DFT results

the gas-phase reaction Ga(NEt2)3 → GaH(NEt2)2 + EtN=CHMe was studied in transition-state theory on r2SCAN-D4//PBE0-D3(BJ) (remark: not checked against measurements), where its decadic logarithm of k∞ in s⁻¹ at a temperature of 200 °C equals -3.8, its decadic logarithm of k∞ in s⁻¹ at a temperature of 300 °C equals -0.8 and its decadic logarithm of k∞ in s⁻¹ at a temperature of 400 °C equals 1.3.
the gas-phase reaction ZnH(OH) → Zn + H2O was studied in transition-state theory on PBE0-D3(BJ) (remark: not checked against measurements), where its decadic logarithm of k∞ in s⁻¹ at a temperature of 200 °C equals -15.8, its decadic logarithm of k∞ in s⁻¹ at a temperature of 300 °C equals -10.5 and its decadic logarithm of k∞ in s⁻¹ at a temperature of 400 °C equals -6.9.
Within transition-state theory on r2SCAN-D4//PBE0-D3(BJ), the gas-phase reaction Zr(OMe)3(OEt) → Zr(OH)(OMe)3 + C2H4 (remark: not checked against measurements) is found to have a decadic logarithm of k∞ in s⁻¹ at a temperature of 200 °C of -14.7, a decadic logarithm of k∞ in s⁻¹ at a temperature of 300 °C of -9.7 and a decadic logarithm of k∞ in s⁻¹ at a temperature of 400 °C of -6.1.
Within transition-state theory on ωB97M-V//PBE0-D3(BJ), the gas-phase reaction SiH3(NHtBu) → SiH2 + tBuNH2 (remark: not checked against measurements) is found to have a decadic logarithm of k∞ in s⁻¹ at a temperature of 200 °C of -18.8, a decadic logarithm of k∞ in s⁻¹ at a temperature of 300 °C of -13.2 and a decadic logarithm of k∞ in s⁻¹ at a temperature of 400 °C of -9.2.
the gas-phase reaction Hf(NEt2)(OMe)3 → Hf(NHEt)(OMe)3 + C2H4 was studied in transition-state theory on CCSD(T)//PBE0-D3(BJ) (remark: not checked against measurements), where its decadic logarithm of k∞ in s⁻¹ at a temperature of 200 °C equals -17.4, its decadic logarithm of k∞ in s⁻¹ at a temperature of 300 °C equals -12.0 and its decadic logarithm of k∞ in s⁻¹ at a temperature of 400 °C equals -8.2.
Within transition-state theory on r2SCAN-D4//ωB97M-V, the gas-phase reaction Zr(iPr)4 → ZrH(iPr)3 + propene (remark: not checked against measurements; the saddle lies below the separated products) is found to have a decadic logarithm of k∞ in s⁻¹ at a temperature of 200 °C of 0.4, a decadic logarithm of k∞ in s⁻¹ at a temperature of 300 °C of 2.5 and a decadic logarithm of k∞ in s⁻¹ at a temperature of 400 °C of 4.0.
the gas-phase reaction Hf(OMe)3(OiPr) → Hf(OH)(OMe)3 + propene was studied in transition-state theory on ωB97M(2)//PBE0-D3(BJ) (remark: not checked against measurements), where its decadic logarithm of k∞ in s⁻¹ at a temperature of 200 °C equals -16.2, its decadic logarithm of k∞ in s⁻¹ at a temperature of 300 °C equals -10.9 and its decadic logarithm of k∞ in s⁻¹ at a temperature of 400 °C equals -7.2.
the gas-phase reaction SnH3(iPr) → SnH4 + propene was studied in transition-state theory on PBE0-D3(BJ) (remark: not checked against measurements), where its decadic logarithm of k∞ in s⁻¹ at a temperature of 200 °C equals -23.8, its decadic logarithm of k∞ in s⁻¹ at a temperature of 300 °C equals -17.3 and its decadic logarithm of k∞ in s⁻¹ at a temperature of 400 °C equals -12.7.
Within transition-state theory on CCSD(T)//ωB97M-V, the gas-phase reaction MoO2HF → MoO2 + HF (remark: not checked against measurements; the saddle lies below the separated products; a large T1 diagnostic; the products need a change of spin) is found to have a decadic logarithm of k∞ in s⁻¹ at a temperature of 200 °C of -16.7, a decadic logarithm of k∞ in s⁻¹ at a temperature of 300 °C of -11.4 and a decadic logarithm of k∞ in s⁻¹ at a temperature of 400 °C of -7.6.
the gas-phase reaction Si(OMe)3(StBu) → Si(OMe)3(SH) + Me2C=CH2 was studied in transition-state theory on ωB97M(2)//PBE0-D3(BJ) (remark: not checked against measurements), where its decadic logarithm of k∞ in s⁻¹ at a temperature of 200 °C equals -10.0, its decadic logarithm of k∞ in s⁻¹ at a temperature of 300 °C equals -5.8 and its decadic logarithm of k∞ in s⁻¹ at a temperature of 400 °C equals -2.8.
Within transition-state theory on r2SCAN-D4//PBE0-D3(BJ), the gas-phase reaction Bi(NiPr2)3 → Bi(NHiPr)(NiPr2)2 + propene (remark: not checked against measurements) is found to have a decadic logarithm of k∞ in s⁻¹ at a temperature of 200 °C of -11.3, a decadic logarithm of k∞ in s⁻¹ at a temperature of 300 °C of -7.0 and a decadic logarithm of k∞ in s⁻¹ at a temperature of 400 °C of -3.9.
Within transition-state theory on CCSD(T)//PBE0-D3(BJ), the gas-phase reaction GaH2(OEt) → GaH3 + MeCHO (remark: not checked against measurements; the saddle lies below the separated products) is found to have a decadic logarithm of k∞ in s⁻¹ at a temperature of 200 °C of -1.5, a decadic logarithm of k∞ in s⁻¹ at a temperature of 300 °C of 1.1 and a decadic logarithm of k∞ in s⁻¹ at a temperature of 400 °C of 2.9.
Within transition-state theory on PBE0-D3(BJ), the gas-phase reaction Cd(NEt2)2 → CdH(NEt2) + EtN=CHMe (remark: not checked against measurements) is found to have a decadic logarithm of k∞ in s⁻¹ at a temperature of 200 °C of -6.2, a decadic logarithm of k∞ in s⁻¹ at a temperature of 300 °C of -2.8 and a decadic logarithm of k∞ in s⁻¹ at a temperature of 400 °C of -0.4.
Within transition-state theory on ωB97M-V//PBE0-D3(BJ), the gas-phase reaction GaH2Ph → GaH + C6H6 (remark: not checked against measurements) is found to have a decadic logarithm of k∞ in s⁻¹ at a temperature of 200 °C of -16.3, a decadic logarithm of k∞ in s⁻¹ at a temperature of 300 °C of -11.1 and a decadic logarithm of k∞ in s⁻¹ at a temperature of 400 °C of -7.4.
Within transition-state theory on ωB97M(2)//PBE0-D3(BJ), the gas-phase reaction SnMe3(iPr) → SnHMe3 + propene (remark: not checked against measurements) is found to have a decadic logarithm of k∞ in s⁻¹ at a temperature of 200 °C of -24.0, a decadic logarithm of k∞ in s⁻¹ at a temperature of 300 °C of -17.4 and a decadic logarithm of k∞ in s⁻¹ at a temperature of 400 °C of -12.8.
Within transition-state theory on CCSD(T)//PBE0-D3(BJ), the gas-phase reaction Lu(OiPr)3 → LuH(OiPr)2 + Me2CO (remark: not checked against measurements; the saddle lies below the separated products) is found to have a decadic logarithm of k∞ in s⁻¹ at a temperature of 200 °C of -5.4, a decadic logarithm of k∞ in s⁻¹ at a temperature of 300 °C of -1.1 and a decadic logarithm of k∞ in s⁻¹ at a temperature of 400 °C of 1.9.
the gas-phase reaction SiH(NMe2)3 → Si(NMe2)2 + HNMe2 was studied in transition-state theory on CCSD(T)//PBE0-D3(BJ) (remark: not checked against measurements), where its decadic logarithm of k∞ in s⁻¹ at a temperature of 200 °C equals -19.3, its decadic logarithm of k∞ in s⁻¹ at a temperature of 300 °C equals -13.6 and its decadic logarithm of k∞ in s⁻¹ at a temperature of 400 °C equals -9.5.
the gas-phase reaction MoO(OiPr)4 → MoO(OH)(OiPr)3 + propene was studied in transition-state theory on PBE0-D3(BJ) (remark: not checked against measurements), where its decadic logarithm of k∞ in s⁻¹ at a temperature of 200 °C equals -10.2, its decadic logarithm of k∞ in s⁻¹ at a temperature of 300 °C equals -5.9 and its decadic logarithm of k∞ in s⁻¹ at a temperature of 400 °C equals -2.9.
Within transition-state theory on CCSD(T)//PBE0-D3(BJ), the gas-phase reaction ZnHCl → Zn + HCl (remark: not checked against measurements) is found to have a decadic logarithm of k∞ in s⁻¹ at a temperature of 200 °C of -16.9, a decadic logarithm of k∞ in s⁻¹ at a temperature of 300 °C of -11.5 and a decadic logarithm of k∞ in s⁻¹ at a temperature of 400 °C of -7.7.
Within transition-state theory on PBE0-D3(BJ), the gas-phase reaction MoEt5 → MoHEt4 + C2H4 (remark: not checked against measurements) is found to have a decadic logarithm of k∞ in s⁻¹ at a temperature of 200 °C of 0.9, a decadic logarithm of k∞ in s⁻¹ at a temperature of 300 °C of 3.0 and a decadic logarithm of k∞ in s⁻¹ at a temperature of 400 °C of 4.6.
the gas-phase reaction AsEt3 → AsHEt2 + C2H4 was studied in transition-state theory on ωB97M-V//PBE0-D3(BJ) (remark: not checked against measurements), where its decadic logarithm of k∞ in s⁻¹ at a temperature of 200 °C equals -17.8, its decadic logarithm of k∞ in s⁻¹ at a temperature of 300 °C equals -12.2 and its decadic logarithm of k∞ in s⁻¹ at a temperature of 400 °C equals -8.3.
the gas-phase reaction GeMe3(OEt) → GeHMe3 + MeCHO was studied in transition-state theory on CCSD(T)//PBE0-D3(BJ) (remark: not checked against measurements), where its decadic logarithm of k∞ in s⁻¹ at a temperature of 200 °C equals -16.3, its decadic logarithm of k∞ in s⁻¹ at a temperature of 300 °C equals -11.1 and its decadic logarithm of k∞ in s⁻¹ at a temperature of 400 °C equals -7.4.
the gas-phase reaction SiH2(NEt2)2 → SiH(NEt2) + HNEt2 was studied in transition-state theory on CCSD(T)//PBE0-D3(BJ) (remark: not checked against measurements), where its decadic logarithm of k∞ in s⁻¹ at a temperature of 200 °C equals -18.3, its decadic logarithm of k∞ in s⁻¹ at a temperature of 300 °C equals -12.8 and its decadic logarithm of k∞ in s⁻¹ at a temperature of 400 °C equals -8.9.
the gas-phase reaction W(NEtMe)6 → W(NHMe)(NEtMe)5 + C2H4 was studied in transition-state theory on ωB97M(2)//PBE0-D3(BJ) (remark: not checked against measurements), where its decadic logarithm of k∞ in s⁻¹ at a temperature of 200 °C equals -18.4, its decadic logarithm of k∞ in s⁻¹ at a temperature of 300 °C equals -12.9 and its decadic logarithm of k∞ in s⁻¹ at a temperature of 400 °C equals -9.0.